Relaxed structures from a DFT study of interstitial O near the interface of Al2SiO5 on GaN(0001)

They can include metastable forms and reference structures, such as a clean host or a free molecule. Learned potentials proposed many of the starting structures, and made any amorphous part.

A periodic cell (Al30Ga75H4N75O77Si15, charge -2), relaxed in r2SCAN:
276
Lattice="11.4785 0 0 -0.4415 11.47 0 0.5053 -0.5656 23.5528" pbc="T T T"
N 3.586 0.907 0.048
N 5 6.287 0.004
N 0.992 10.121 0.023
N 0.462 1.663 0.079
N 2.698 3.929 0.13
N 8.097 5.538 0.091
N 10.301 7.82 0.058
N 7.213 8.615 0.083
N 9.378 10.852 0.089
Ga 8.457 0.683 0.522
Ga 5.375 1.503 0.494
Ga 7.569 3.735 0.564
Ga 4.498 4.525 0.599
Ga 9.896 6.029 0.627
Ga 6.726 6.817 0.643
Ga 0.635 8.267 0.626
Ga 5.835 9.841 0.595
Ga 2.776 10.541 0.63
Ga 2.243 2.167 0.708
Ga 10.69 3.005 0.675
Ga 3.732 7.531 0.723
Ga 8.965 9.035 0.698
Ga -0.322 11.352 0.713
Ga 1.417 5.206 0.784
N 1.97 6.971 0.863
N 8.473 0.674 2.502
N 5.4 1.447 2.488
N 7.6 3.733 2.536
N 2.304 2.156 2.64
N 10.674 2.959 2.621
N 4.517 4.495 2.583
N 9.844 6.027 2.603
N 6.764 6.793 2.607
N 8.939 9.09 2.641
N 5.861 9.902 2.559
N 2.761 10.604 2.594
N -0.345 11.387 2.645
N 3.789 7.602 2.718
N 0.506 8.391 2.669
N 1.397 5.136 2.751
Ga 1.908 7.044 2.964
Ga 6.724 0.194 3.185
Ga 3.65 0.905 3.212
Ga 8.908 2.45 3.183
Ga 5.837 3.225 3.177
Ga 8.076 5.519 3.198
Ga 5.007 6.268 3.247
Ga 7.163 8.592 3.207
Ga 9.36 10.877 3.221
Ga 0.529 1.694 3.261
Ga 2.77 3.947 3.259
Ga 11.119 4.734 3.285
Ga 10.279 7.821 3.253
Ga 4.112 9.371 3.255
Ga 0.992 10.111 3.267
N 5.847 3.22 5.145
N 1.88 7.056 5.132
N 6.729 0.183 5.155
N 3.642 0.928 5.181
N 0.542 1.692 5.22
N 8.928 2.455 5.151
N 2.771 3.964 5.217
N 11.127 4.746 5.229
N 8.056 5.517 5.168
N 4.977 6.266 5.199
N 10.259 7.823 5.217
N 7.161 8.593 5.176
N 4.085 9.374 5.213
N 0.996 10.135 5.227
N 9.37 10.887 5.183
Ga 11.575 -0.095 5.844
Ga 8.491 0.684 5.803
Ga 5.399 1.45 5.793
Ga 2.315 2.197 5.834
Ga 10.689 2.966 5.813
Ga 7.608 3.732 5.777
Ga 4.529 4.495 5.806
Ga 1.447 5.29 5.755
Ga 9.819 6.038 5.803
Ga 6.726 6.8 5.791
Ga 3.629 7.556 5.757
Ga 0.582 8.319 5.785
Ga 8.931 9.098 5.805
Ga 5.843 9.867 5.814
Ga 2.757 10.623 5.848
N 5.388 1.461 7.747
N 7.608 3.732 7.74
N 1.442 5.275 7.737
N 6.718 6.803 7.745
N 3.653 7.565 7.737
N 11.564 -0.095 7.819
N 8.502 0.688 7.762
N 2.306 2.197 7.809
N 10.699 2.97 7.769
N 4.515 4.507 7.758
N 9.832 6.041 7.751
N 0.574 8.36 7.777
N 8.933 9.102 7.768
N 5.839 9.874 7.772
N 2.751 10.621 7.816
Ga 11.164 4.763 8.349
Ga 8.056 5.535 8.322
Ga 6.724 0.199 8.361
Ga 3.646 0.924 8.425
Ga 0.525 1.692 8.412
Ga 8.939 2.471 8.39
Ga 5.831 3.245 8.374
Ga 2.752 4.009 8.383
Ga 4.948 6.289 8.394
Ga 1.896 7.059 8.366
Ga 10.283 7.832 8.358
Ga 7.165 8.585 8.377
Ga 4.075 9.323 8.42
Ga 9.35 10.87 8.444
Ga 0.99 10.134 8.469
N 8.073 5.553 10.25
N 6.717 0.234 10.288
N 5.821 3.266 10.32
N 11.17 4.761 10.311
N 1.903 7.061 10.309
N 10.306 7.824 10.303
N 7.149 8.576 10.318
N 3.642 0.925 10.395
N 0.504 1.694 10.381
N 8.948 2.491 10.355
N 2.744 4.012 10.359
N 4.944 6.268 10.36
N 4.076 9.306 10.379
N 9.308 10.863 10.431
N 0.98 10.18 10.5
Ga 9.834 6.049 10.844
Ga 5.406 1.47 10.947
Ga 2.291 2.216 10.884
Ga 7.601 3.8 10.858
Ga 1.439 5.311 10.941
Ga 6.718 6.788 10.894
Ga 0.585 8.326 10.924
Ga 5.846 9.888 10.903
Ga 8.441 0.717 10.996
Ga 10.7 3.014 10.976
Ga 4.505 4.515 11.026
Ga 8.912 9.022 11.026
Ga 11.484 -0.061 11.071
Ga 3.642 7.532 11.098
Ga 2.82 10.597 11.11
H 9.017 8.656 12.504
O 6.047 10.343 12.612
O 2.233 2.128 12.749
O 7.566 3.856 12.705
O 9.79 5.692 12.696
O 6.849 6.446 12.687
O 0.946 8.177 12.732
O 5.455 1.826 12.803
O 1.195 5.468 12.843
O 11.072 0.397 12.926
O 8.347 1.115 12.865
O 11.095 3.177 12.883
O 4.186 4.176 12.894
O 3.573 7.113 12.881
O 3.362 10.48 12.865
Al 7.102 2.291 13.419
Al 0.615 1.8 13.505
Al 11.148 4.856 13.461
Al 8.189 5.459 13.501
Al 3.868 2.265 13.599
Al 2.157 6.677 13.769
Al 9.5 0.234 13.948
O 8.154 10.129 14.033
Si 6.468 10.104 14.11
Si 0.559 8.846 14.153
Al 6.371 7.078 14.299
O 1.348 10.236 14.348
Si 4.298 4.786 14.421
Si 2.888 10.824 14.351
O 10.506 8.918 14.472
O 3.444 0.923 14.634
O 8.145 7.083 14.623
O 5.952 8.681 14.653
O 5.576 5.622 14.832
O 8.705 4.522 14.891
Al 8.852 8.677 14.878
O 2.959 5.526 15.04
O 7.057 2.454 15.082
O 4.091 3.282 15.123
O 1.166 7.576 15.052
O 6.48 -0.246 15.158
O 0.768 1.73 15.175
O 11.175 5.272 15.222
O 9.692 0.799 15.537
O 3.56 10.295 15.805
Si 9.755 4.774 16.012
Al 0.086 6.765 16.396
O 8.657 9.314 16.435
Al 1.01 0.791 16.542
Si 6.611 2.453 16.576
Al 5.64 -0.339 16.663
Al 3.562 2.414 16.733
O 5.24 1.537 16.811
O 10.121 3.367 16.771
O 0.753 10.546 16.752
O 1.794 3.507 16.874
Al 2.804 5.039 16.902
O 9.723 6.119 16.955
Al 9.451 1.458 17.092
O 6.557 3.898 17.236
O 2.638 0.975 17.279
O 1.511 6.203 17.262
Al 2.662 10.669 17.343
O 11.168 8.148 17.385
O 7.676 1.562 17.495
O 3.984 6.604 17.505
Al 0.254 3.222 17.618
O 6.769 6.745 17.739
O 3.973 3.88 17.758
O 6.536 10.147 17.775
O 11.318 1.39 17.851
Si 0.405 9.441 17.904
Si 8.155 9.726 17.862
O 2.051 9.083 18.093
Al 2.514 7.373 18.196
O 4.207 10.831 18.189
O 9.339 -0.255 18.302
Al 8.474 6.714 18.282
Si 5.346 6.892 18.458
Al 5.518 4.09 18.62
O 8.461 8.445 18.813
O 11.33 4.051 19.064
O 4.946 8.304 19.146
O 11.315 10.279 19.114
O 9.186 2.506 19.201
Al 5.405 10.048 19.212
Al 10.758 0.178 19.263
O 8.838 5.25 19.257
Al 7.548 1.74 19.38
O 5.311 5.617 19.535
O 6.198 2.831 19.645
Si 9.8 4.032 19.624
O 2.178 6.781 19.711
O 7.032 0.121 19.995
O 10.689 0.882 20.925
O 11.249 5.842 21.1
O 5.32 10.009 21.07
O 10.115 3.63 21.229
Si 2.412 6.45 21.221
O 2.91 9.109 21.222
O 1.773 -0.356 21.329
O 7.716 2.057 21.297
O 1.418 2.608 21.326
O 7.999 9.872 21.332
O 4.591 2.824 21.397
O 2.229 4.836 21.434
O 9.39 7.42 21.392
O 6.3 7.543 21.365
O 11.486 8.864 21.355
Si 6.251 3.009 21.493
O 6.71 4.55 21.479
Si 6.715 10.801 21.479
Al 9.451 2.052 21.643
Al 0.39 4.281 21.599
Al 5.639 5.919 21.554
O 3.983 6.715 21.595
Al 4.535 8.482 21.632
Al 7.913 8.156 21.73
Al 0.867 1.006 21.767
Al 3.006 3.302 21.839
Si 10.985 7.302 21.787
Si 1.461 9.542 21.772
O 1.415 7.208 22.201
H 4.001 0.312 22.583
H 8.579 5.012 22.622
H 9.926 10.185 22.624
N 7.16 -0.333 23.254
N 6.316 2.702 23.398
N 9.457 1.901 23.499
N 11.691 4.175 23.537
N 4.607 8.742 23.548

A periodic cell (Al30Ga75H4N75O77Si15, charge -2), relaxed in r2SCAN:
276
Lattice="11.4785 0 0 -0.4415 11.47 0 0.5053 -0.5656 23.5528" pbc="T T T"
N 3.583 0.9 0.039
N 11.174 4.736 0.006
N 10.279 7.816 0.035
N 0.465 1.669 0.083
N 2.696 3.919 0.149
N 8.086 5.537 0.098
N 7.206 8.614 0.089
N 0.978 10.109 0.054
N 9.377 10.854 0.094
Ga 8.459 0.688 0.517
Ga 5.373 1.5 0.476
Ga 7.568 3.73 0.564
Ga 4.494 4.523 0.599
Ga 9.881 6.022 0.639
Ga 6.71 6.813 0.645
Ga 0.619 8.264 0.628
Ga 5.822 9.841 0.593
Ga 2.762 10.534 0.625
Ga 2.242 2.156 0.711
Ga 10.689 2.995 0.683
Ga 3.707 7.526 0.704
Ga 8.954 9.047 0.714
Ga -0.317 11.355 0.702
Ga 1.409 5.188 0.801
N 1.942 6.955 0.85
N 8.467 0.672 2.5
N 5.395 1.443 2.477
N 7.595 3.728 2.536
N 2.301 2.149 2.644
N 10.669 2.954 2.628
N 4.513 4.491 2.584
N 9.835 6.025 2.608
N 6.753 6.791 2.608
N 8.932 9.087 2.647
N 5.852 9.898 2.557
N 2.755 10.598 2.594
N -0.352 11.384 2.643
N 3.772 7.595 2.704
N 0.491 8.38 2.67
N 1.391 5.129 2.763
Ga 1.895 7.036 2.964
Ga 6.717 0.191 3.18
Ga 3.647 0.897 3.209
Ga 8.902 2.445 3.185
Ga 5.831 3.219 3.173
Ga 8.064 5.514 3.199
Ga 4.994 6.266 3.243
Ga 7.152 8.589 3.208
Ga 4.102 9.363 3.249
Ga 9.357 10.878 3.22
Ga 0.525 1.686 3.263
Ga 2.767 3.938 3.261
Ga 11.11 4.728 3.29
Ga 10.269 7.816 3.263
Ga 0.983 10.105 3.26
N 5.843 3.214 5.143
N 1.874 7.052 5.131
N 6.724 0.178 5.151
N 3.639 0.922 5.18
N 0.538 1.687 5.222
N 8.923 2.45 5.153
N 2.768 3.958 5.218
N 11.12 4.742 5.233
N 8.049 5.513 5.168
N 4.97 6.262 5.196
N 10.252 7.818 5.222
N 7.154 8.589 5.176
N 4.08 9.367 5.208
N 0.991 10.129 5.223
N 9.364 10.883 5.183
Ga 11.571 -0.1 5.842
Ga 8.485 0.679 5.802
Ga 5.395 1.444 5.791
Ga 2.312 2.19 5.833
Ga 10.685 2.96 5.814
Ga 7.602 3.727 5.777
Ga 4.525 4.491 5.804
Ga 1.442 5.285 5.753
Ga 9.811 6.032 5.806
Ga 6.72 6.796 5.79
Ga 3.623 7.551 5.758
Ga 0.577 8.315 5.785
Ga 8.924 9.095 5.806
Ga 5.837 9.863 5.812
Ga 2.752 10.617 5.843
N 5.386 1.456 7.746
N 7.605 3.727 7.74
N 1.439 5.27 7.736
N 6.714 6.799 7.745
N 3.65 7.56 7.736
N 11.561 -0.1 7.817
N 8.498 0.683 7.761
N 2.304 2.191 7.808
N 10.695 2.964 7.769
N 4.513 4.502 7.757
N 9.827 6.035 7.752
N 0.57 8.355 7.776
N 8.929 9.097 7.768
N 5.835 9.869 7.77
N 2.748 10.616 7.813
Ga 11.16 4.757 8.348
Ga 8.052 5.53 8.322
Ga 6.72 0.194 8.361
Ga 3.644 0.919 8.423
Ga 0.523 1.686 8.41
Ga 8.935 2.466 8.389
Ga 5.828 3.24 8.373
Ga 2.749 4.004 8.381
Ga 4.945 6.285 8.393
Ga 1.893 7.054 8.364
Ga 10.28 7.827 8.356
Ga 7.161 8.58 8.377
Ga 4.072 9.319 8.419
Ga 9.347 10.865 8.442
Ga 0.988 10.129 8.467
N 8.071 5.548 10.25
N 6.715 0.228 10.288
N 5.82 3.26 10.319
N 11.169 4.755 10.309
N 1.901 7.057 10.307
N 10.304 7.818 10.301
N 7.146 8.571 10.318
N 3.642 0.92 10.393
N 0.504 1.689 10.379
N 8.947 2.486 10.354
N 2.743 4.007 10.357
N 4.943 6.263 10.359
N 4.074 9.302 10.379
N 9.306 10.857 10.429
N 0.979 10.175 10.496
Ga 9.833 6.044 10.842
Ga 5.406 1.465 10.947
Ga 2.291 2.211 10.883
Ga 7.6 3.794 10.859
Ga 1.438 5.306 10.937
Ga 6.717 6.783 10.894
Ga 0.583 8.321 10.92
Ga 5.844 9.883 10.905
Ga 8.44 0.712 10.994
Ga 10.7 3.008 10.974
Ga 4.504 4.51 11.024
Ga 8.911 9.016 11.024
Ga 11.484 -0.067 11.067
Ga 3.64 7.528 11.096
Ga 2.818 10.594 11.109
H 9.019 8.646 12.501
O 6.042 10.338 12.614
O 2.237 2.118 12.748
O 7.567 3.85 12.705
O 9.792 5.685 12.693
O 6.851 6.44 12.687
O 0.948 8.179 12.727
O 5.458 1.82 12.805
O 1.197 5.464 12.837
O 11.075 0.39 12.922
O 8.348 1.108 12.863
O 11.1 3.169 12.881
O 4.189 4.17 12.892
O 3.573 7.11 12.878
O 3.362 10.492 12.864
Al 7.107 2.284 13.421
Al 0.618 1.792 13.504
Al 11.151 4.849 13.457
Al 8.192 5.453 13.5
Al 3.872 2.261 13.598
Al 2.16 6.669 13.767
Al 9.504 0.225 13.941
O 8.156 10.121 14.024
Si 0.563 8.844 14.15
Si 6.471 10.098 14.11
Al 6.377 7.073 14.299
Si 4.304 4.781 14.417
O 1.357 10.229 14.352
Si 2.893 10.824 14.355
O 10.51 8.925 14.468
O 3.45 0.924 14.644
O 8.151 7.078 14.62
O 5.954 8.675 14.653
O 5.58 5.618 14.83
O 8.711 4.516 14.889
Al 8.858 8.673 14.873
O 2.962 5.518 15.033
O 1.165 7.569 15.045
O 7.069 2.447 15.085
O 4.102 3.278 15.122
O 6.491 -0.253 15.162
O 0.773 1.715 15.172
O 11.183 5.262 15.217
O 9.696 0.79 15.529
O 3.569 10.293 15.805
Si 9.764 4.767 16.007
Al 0.093 6.758 16.391
O 8.649 9.311 16.427
Al 1.024 0.791 16.547
Si 6.628 2.45 16.581
Al 5.647 -0.338 16.665
Al 3.576 2.402 16.725
O 5.257 1.532 16.814
O 10.129 3.363 16.773
O 0.765 10.546 16.758
O 1.797 3.499 16.863
Al 2.808 5.028 16.897
O 9.731 6.118 16.942
Al 9.465 1.436 17.087
O 6.558 3.895 17.24
O 2.652 0.97 17.284
O 1.518 6.197 17.256
Al 2.669 10.66 17.346
O 11.171 8.145 17.373
O 7.698 1.572 17.506
O 3.988 6.577 17.492
Al 0.262 3.225 17.619
O 6.784 6.749 17.715
O 3.971 3.862 17.76
O 6.548 10.155 17.788
O 11.331 1.391 17.854
Si 0.413 9.431 17.901
Si 8.168 9.73 17.859
O 2.058 9.066 18.084
Al 2.528 7.359 18.197
O 4.215 10.827 18.189
O 9.364 -0.254 18.287
Al 8.484 6.721 18.266
Si 5.357 6.873 18.433
Al 5.513 4.072 18.621
O 8.476 8.448 18.808
O 11.347 4.08 19.056
O 4.939 8.284 19.106
O 11.317 10.261 19.113
O 9.208 2.521 19.214
O 8.866 5.265 19.245
Al 5.398 10.014 19.198
Al 10.776 0.171 19.271
Al 7.573 1.761 19.395
O 5.333 5.608 19.516
Si 9.816 4.04 19.607
O 6.204 2.825 19.653
O 2.171 6.753 19.706
O 7.111 0.146 20.019
O 10.702 0.911 20.916
O 5.379 9.998 21.039
O 10.142 3.685 21.225
O 11.382 5.926 21.194
Si 2.419 6.487 21.229
O 2.97 9.238 21.151
O 7.745 2.118 21.303
O 1.444 2.608 21.338
O 1.669 -0.471 21.387
O 4.604 2.959 21.391
O 9.267 7.288 21.355
O 6.279 7.554 21.356
O 11.399 8.809 21.357
O 8.042 9.855 21.35
Si 6.275 3.051 21.492
O 6.757 4.585 21.474
O 2.208 4.886 21.53
Al 5.64 5.92 21.537
O 4.005 6.719 21.546
Si 6.76 10.797 21.47
Al 9.478 2.09 21.637
Al 0.399 4.3 21.64
Al 4.53 8.499 21.614
Al 7.868 8.152 21.744
Al 0.893 0.978 21.767
Si 10.821 7.316 21.784
Si 1.466 9.383 21.786
Al 3.008 3.337 21.862
O 1.64 7.485 22.194
H 3.984 0.281 22.575
H 8.554 5.013 22.629
H 9.929 10.189 22.628
N 7.169 -0.335 23.246
N 6.313 2.706 23.391
N 9.461 1.907 23.494
N 5.491 5.719 23.547
N 4.596 8.739 23.537

A periodic cell (Al30Ga75H4N75O77Si15, charge +2), relaxed in r2SCAN:
276
Lattice="11.4785 0 0 -0.4415 11.47 0 0.5053 -0.5656 23.5528" pbc="T T T"
N 3.579 0.913 0.036
N 0.99 10.115 0.041
N 0.461 1.673 0.061
N 2.69 3.957 0.076
N 8.078 5.558 0.084
N 10.3 7.838 0.051
N 7.219 8.631 0.061
N 9.381 10.87 0.082
N 1.845 7.081 0.254
Ga 8.449 0.718 0.505
Ga 5.372 1.501 0.506
Ga 7.562 3.735 0.541
Ga 10.668 3.012 0.623
Ga 4.501 4.523 0.578
Ga 9.883 6.014 0.602
Ga 6.717 6.84 0.62
Ga 3.744 7.558 0.634
Ga 5.839 9.866 0.566
Ga 2.801 10.547 0.599
Ga 2.24 2.18 0.683
Ga 1.395 5.203 0.705
Ga 8.938 9.074 0.707
Ga -0.331 11.387 0.707
Ga 0.498 8.411 0.807
N 8.465 0.686 2.489
N 5.388 1.45 2.489
N 7.59 3.743 2.515
N 5.832 9.888 2.537
N 2.288 2.195 2.614
N 10.681 2.99 2.581
N 4.502 4.504 2.556
N 1.421 5.28 2.637
N 9.825 6.045 2.574
N 6.72 6.813 2.584
N 3.631 7.565 2.594
N 8.94 9.1 2.636
N 2.747 10.616 2.568
N -0.349 11.385 2.635
N 0.529 8.36 2.709
Ga 6.71 0.194 3.175
Ga 3.639 0.927 3.202
Ga 0.52 1.71 3.244
Ga 8.905 2.468 3.168
Ga 5.83 3.23 3.164
Ga 2.755 3.985 3.223
Ga 11.124 4.764 3.237
Ga 8.046 5.523 3.18
Ga 4.959 6.275 3.202
Ga 7.148 8.601 3.203
Ga 4.077 9.357 3.21
Ga 9.347 10.898 3.224
Ga 1.874 7.064 3.261
Ga 10.241 7.814 3.277
Ga 0.997 10.146 3.285
N 6.716 0.186 5.137
N 8.921 2.469 5.128
N 5.83 3.235 5.124
N 8.044 5.529 5.142
N 3.627 0.934 5.161
N 0.532 1.703 5.194
N 2.743 3.988 5.173
N 11.134 4.763 5.177
N 4.948 6.289 5.151
N 1.866 7.065 5.203
N 10.253 7.83 5.214
N 7.151 8.599 5.16
N 4.067 9.358 5.165
N 0.986 10.136 5.221
N 9.362 10.894 5.173
Ga 11.564 -0.076 5.844
Ga 8.478 0.697 5.793
Ga 5.387 1.461 5.782
Ga 2.304 2.209 5.822
Ga 10.68 2.979 5.796
Ga 7.593 3.74 5.768
Ga 4.508 4.509 5.79
Ga 1.427 5.272 5.809
Ga 9.807 6.039 5.798
Ga 6.709 6.807 5.777
Ga 3.641 7.572 5.812
Ga 0.548 8.35 5.843
Ga 8.914 9.112 5.809
Ga 5.827 9.875 5.798
Ga 2.754 10.63 5.843
N 8.496 0.69 7.741
N 5.381 1.464 7.727
N 10.695 2.977 7.742
N 7.6 3.735 7.72
N 4.503 4.511 7.735
N 9.829 6.038 7.737
N 6.705 6.799 7.726
N 5.826 9.868 7.749
N 11.564 -0.092 7.803
N 2.303 2.203 7.786
N 1.434 5.272 7.75
N 3.647 7.563 7.751
N 0.566 8.359 7.795
N 8.927 9.097 7.76
N 2.75 10.617 7.798
Ga 6.717 0.198 8.347
Ga 8.05 5.53 8.322
Ga 3.643 0.925 8.421
Ga 0.523 1.699 8.406
Ga 8.936 2.474 8.381
Ga 5.825 3.246 8.371
Ga 2.753 4.002 8.403
Ga 11.153 4.755 8.371
Ga 4.946 6.278 8.413
Ga 1.891 7.052 8.398
Ga 10.271 7.824 8.374
Ga 7.153 8.58 8.368
Ga 4.07 9.326 8.439
Ga 9.349 10.874 8.43
Ga 0.992 10.142 8.483
N 8.073 5.547 10.242
N 6.712 0.224 10.266
N 8.948 2.489 10.335
N 5.817 3.264 10.311
N 11.166 4.752 10.313
N 1.9 7.048 10.321
N 10.307 7.81 10.316
N 7.147 8.565 10.307
N 3.642 0.917 10.381
N 0.504 1.693 10.362
N 2.743 4.004 10.364
N 4.943 6.258 10.363
N 4.069 9.296 10.387
N 9.313 10.856 10.403
N 0.984 10.174 10.486
Ga 5.405 1.465 10.942
Ga 2.289 2.205 10.891
Ga 7.598 3.794 10.863
Ga 9.829 6.034 10.87
Ga 6.718 6.776 10.909
Ga 0.589 8.325 10.942
Ga 5.838 9.884 10.896
Ga 8.439 0.713 10.964
Ga 10.697 3.003 10.988
Ga 1.432 5.298 10.967
Ga 8.906 9.029 10.996
Ga 11.491 -0.064 11.054
Ga 4.501 4.506 11.051
Ga 3.638 7.521 11.123
Ga 2.816 10.598 11.124
H 9.027 8.665 12.484
O 6.042 10.324 12.602
O 2.247 2.079 12.748
O 7.58 3.825 12.706
O 9.793 5.666 12.707
O 6.853 6.41 12.688
O 0.997 8.196 12.729
O 8.362 1.072 12.826
O 5.47 1.801 12.798
O 11.101 0.366 12.898
O 11.106 3.15 12.88
O 4.181 4.15 12.907
O 1.184 5.451 12.856
O 3.586 7.061 12.892
O 3.344 10.495 12.879
Al 7.128 2.249 13.407
Al 0.625 1.774 13.511
Al 11.142 4.824 13.493
Al 8.196 5.421 13.523
Al 3.88 2.234 13.595
Al 2.171 6.633 13.789
Al 9.526 0.177 13.877
O 8.167 10.075 13.999
Si 6.475 10.068 14.095
Si 0.582 8.826 14.158
Al 6.37 7.047 14.301
Si 4.31 4.755 14.438
O 10.516 8.881 14.427
O 1.366 10.205 14.426
Si 2.894 10.813 14.382
O 8.148 7.037 14.621
O 5.951 8.652 14.639
O 3.469 0.915 14.677
O 5.583 5.595 14.846
O 8.753 4.482 14.904
Al 8.872 8.622 14.854
O 1.177 7.54 15.047
O 6.517 -0.273 15.14
O 7.162 2.398 15.072
O 4.139 3.24 15.124
O 2.954 5.466 15.069
O 0.785 1.734 15.181
O 11.188 5.249 15.256
O 9.741 0.756 15.455
O 3.593 10.288 15.825
Si 9.77 4.761 16.051
Al 0.097 6.765 16.39
O 8.665 9.249 16.412
Al 1.112 0.925 16.611
Si 6.732 2.441 16.564
Al 5.227 11.061 16.639
Al 3.765 2.338 16.703
O 5.383 1.495 16.828
O 10.087 3.393 16.913
Al 2.72 4.955 16.901
O 0.786 10.662 16.855
Al 9.522 1.338 17.017
O 1.659 3.517 17.005
O 9.73 6.126 16.975
O 6.613 3.889 17.211
O 2.747 1.023 17.316
O 1.503 6.195 17.303
O 11.198 8.193 17.324
Al 2.69 10.683 17.367
O 7.816 1.613 17.524
O 3.984 6.657 17.59
O 3.992 3.862 17.7
O 6.768 6.808 17.715
O 6.555 10.119 17.732
Al 11.655 3.258 17.803
Si 8.17 9.704 17.824
O 11.303 1.404 17.911
Si 0.42 9.467 17.91
O 2.062 9.096 18.099
O 9.383 -0.279 18.227
Al 8.471 6.753 18.244
Al 2.485 7.379 18.207
O 4.243 10.813 18.195
Si 5.366 6.926 18.477
Al 5.546 4.082 18.565
O 8.481 8.466 18.828
Al 5.465 10.08 19.21
O 11.286 10.197 19.18
Al 10.764 0.127 19.261
O 11.29 4.054 19.305
O 8.811 5.324 19.299
O 5.01 8.313 19.279
Al 7.512 1.714 19.36
O 9.113 2.543 19.504
O 5.401 5.598 19.51
O 6.182 2.817 19.631
Si 9.698 4.092 19.744
O 2.077 6.936 19.784
O 7.069 0.061 19.911
O 10.672 0.877 20.909
Si 2.559 6.318 21.118
O 5.346 10.052 21.095
O 2.321 4.726 21.221
O 11.485 5.94 21.244
O 1.741 -0.394 21.335
O 1.393 2.567 21.307
O 9.347 7.382 21.339
O 2.94 9.05 21.287
O 7.599 1.879 21.364
O 4.585 2.613 21.414
O 10.021 3.774 21.366
O 6.36 7.52 21.353
O 0.216 8.639 21.399
O 8.034 9.926 21.358
Al 9.39 2.093 21.53
Si 6.215 2.912 21.502
Al 0.393 4.231 21.471
O 6.712 4.448 21.494
Al 5.735 5.875 21.455
O 4.101 6.648 21.456
Al 4.622 8.452 21.503
Si 6.736 10.862 21.474
Al 7.912 8.211 21.708
Al 0.824 0.978 21.753
Al 3.019 3.203 21.775
Si 10.863 7.299 21.809
Si 1.515 9.545 21.794
O 1.89 6.929 22.515
H 4.033 0.342 22.568
H 8.561 5 22.615
H 9.891 10.233 22.614
N 7.159 -0.333 23.275
N 9.446 1.92 23.436
N 6.298 2.696 23.423
N 11.699 4.188 23.481
N 5.495 5.719 23.523
N 4.619 8.731 23.492
